{"compound": "CoFeS2", "space_group": "#39", "system": "at a temperature of 300 K", "method": "r2SCAN+rVV10", "median speed (heat carriers along the worst direction) [km/s]": 1.3, "median lifetime (heat carriers along the worst direction) [ps]": 44}
{"compound": "CdAl4As4Se", "space_group": "#160", "system": "at a temperature of 300 K", "method": "r2SCAN meta-GGA", "median speed (heat carriers along the best direction) [km/s]": 1.9, "median lifetime (heat carriers along the best direction) [ps]": 34}
{"compound": "ordered Sn0.5Ge0.5Se", "space_group": "#31", "system": "at a temperature of 600 K", "method": "r2SCAN+rVV10", "median speed (heat carriers along the best direction) [km/s]": 1.3, "median lifetime (heat carriers along the best direction) [ps]": 3.9}
{"compound": "LaAsP4", "space_group": "#11", "system": "at a temperature of 300 K", "method": "r2SCAN meta-GGA", "median speed (heat carriers along the best direction) [km/s]": 1.9, "median lifetime (heat carriers along the best direction) [ps]": 14}
{"compound": "Pt2SnO6", "space_group": "C2/m", "system": "at 600 K", "method": "r2SCAN+rVV10", "median speed (heat carriers along the best direction) [km/s]": 3.4, "median lifetime (heat carriers along the best direction) [ps]": 9.3}
{"compound": "LiTaO2", "space_group": "#194", "system": "at a temperature of 600 K", "method": "r2SCAN meta-GGA", "median speed (heat carriers along the best direction) [km/s]": 3.0, "median lifetime (heat carriers along the best direction) [ps]": 4.2}
{"compound": "Ba2Sr2Y2Cu6O13", "space_group": "#42", "system": "at a temperature of 300 K", "method": "r2SCAN meta-GGA", "median speed (heat carriers along the best direction) [km/s]": 2.0, "median lifetime (heat carriers along the best direction) [ps]": 2.2}
{"compound": "CdVO3", "space_group": "Pnma", "system": "at 600 K", "method": "r2SCAN+U", "median speed (heat carriers along the worst direction) [km/s]": 1.5, "median lifetime (heat carriers along the worst direction) [ps]": 4.1}
{"compound": "Na2TeBr6", "space_group": "#148", "system": "at a temperature of 300 K", "method": "r2SCAN+rVV10", "median speed (heat carriers along the worst direction) [km/s]": 0.83, "median lifetime (heat carriers along the worst direction) [ps]": 9.5}
{"compound": "NaCuO2", "space_group": "#12", "system": "at a temperature of 600 K", "method": "r2SCAN meta-GGA", "median speed (heat carriers along the worst direction) [km/s]": 1.8, "median lifetime (heat carriers along the worst direction) [ps]": 3.0}
{"compound": "Ca3BN3", "space_group": "#123", "system": "at a temperature of 600 K", "method": "r2SCAN meta-GGA", "median speed (heat carriers along the worst direction) [km/s]": 2.8, "median lifetime (heat carriers along the worst direction) [ps]": 2.5}
{"compound": "ZnAl2SiO6", "space_group": "#15", "system": "at a temperature of 300 K", "method": "r2SCAN meta-GGA", "median speed (heat carriers along the worst direction) [km/s]": 2.0, "median lifetime (heat carriers along the worst direction) [ps]": 7.4}
{"compound": "FeAsO4", "space_group": "#2", "system": "at a temperature of 300 K", "method": "r2SCAN+U", "median speed (heat carriers along the best direction) [km/s]": 2.2, "median lifetime (heat carriers along the best direction) [ps]": 15}
{"compound": "SmOBr", "space_group": "#129", "system": "at a temperature of 600 K", "method": "r2SCAN+rVV10", "median speed (heat carriers along the best direction) [km/s]": 2.1, "median lifetime (heat carriers along the best direction) [ps]": 3.3}
{"compound": "SrTeO4", "space_group": "#60", "system": "at a temperature of 300 K", "method": "r2SCAN meta-GGA", "median speed (heat carriers along the best direction) [km/s]": 1.9, "median lifetime (heat carriers along the best direction) [ps]": 7.2}
{"compound": "HfVBr6", "space_group": "#162", "system": "at a temperature of 600 K", "method": "r2SCAN+U+rVV10", "median speed (heat carriers along the worst direction) [km/s]": 0.80, "median lifetime (heat carriers along the worst direction) [ps]": 5.0}